Simulation summary

r²SCAN+rVV10 gives Pt(001) on LiF(001) (rock salt structure) an interface spacing of 2.85 angstrom.
r²SCAN+rVV10 with HSE06 band edges gives a ferroelectric orthorhombic ZrO2(110)/cubic Y2O3(110) heterostructure a valence-band edge of the film above that of the substrate of 0.367 eV and a conduction-band edge of the film above that of the substrate of 0.190 eV.
r²SCAN with HSE06 band edges gives the Na/InAs(001) interface (remark: this method failed a lab check: a barrier's change between two contacts on one III–V crystal; this method failed a lab check: a barrier's change between two nitrides or other such compounds on Si or Ge) an n-type Schottky barrier height of -0.882 eV and a p-type Schottky barrier height of 1.13 eV.
hybrid DFT (HSE06) predicts that cubic V2SiO4 (space group Fd-3m, #227) has a calculated smallest valence-to-conduction band separation at the same k-point of 3.08 eV.
r²SCAN+rVV10 predicts that a rock-salt KF(100)/rhombohedral RbYS2(10-11) junction has an ideal work of separation (W_sep) of 0.243 J m-2, a minimum atom–atom distance between film and substrate of 2.77 angstrom and an interface dipole potential of 0.369 eV.
HSE06 with spin–orbit coupling gives an InP0.6875As0.3125/Al0.3125In0.6875P heterostructure, pseudomorphic on InP(001) a conduction-band edge of the second layer above that of the first layer of 0.567 eV, a valence-band edge of the first layer above that of the second layer of 0.248 eV, a calculated band gap of the first layer of 1.02 eV and a calculated band gap of the second layer of 1.83 eV.
r²SCAN with HSE06 band edges predicts that the Li/Si(001) interface has an n-type Schottky barrier height of -0.00505 eV and a p-type Schottky barrier height of 1.12 eV.
r²SCAN+rVV10 predicts that F-43m InSb(110) on Pnma Sb2S3(100) has an ideal work of separation (W_sep) of 0.216 J m-2, a minimum atom–atom distance between film and substrate of 2.87 angstrom and an interface dipole potential of 0.0947 eV.
r²SCAN+rVV10 gives Fm-3m TiN(100) on P41212 SiO2(001) a minimum atom–atom distance between film and substrate of 1.82 angstrom.
r²SCAN+rVV10 predicts that a fcc Pt(111)/orthorhombic Pt3Ge2(001) junction has an ideal work of separation (W_sep) of 2.92 J m-2, a minimum atom–atom distance between film and substrate of 2.35 angstrom and a ΔΦ (film relative to the substrate) of 0.946 eV.
DFT (r2SCAN) predicts that TiN on CdTe(001) has a specific interfacial energy of 1.19 J m-2.
r²SCAN+rVV10 with HSE06 band edges predicts that an orthorhombic SrV2O6(100)/cubic PbS(111) heterostructure has a valence-band edge of the film above that of the substrate of -3.80 eV and a conduction-band edge of the film above that of the substrate of -0.0404 eV.